Ti4CN3 (space group R-3m), (01-18) surface, slab: large by r²SCAN => r2SCAN-calculated adsorption energy E_ads for CO -0.674 eV
C4 O1 Zr5 (0001) (space group R3̄m) by r²SCAN => r2SCAN-calculated adsorption energy E_ads for CO -1.721 eV
N1 Pd2 Zr4 (110) (space group Fd3̄m) by r²SCAN => r2SCAN-calculated adsorption energy E_ads for CO -3.30 eV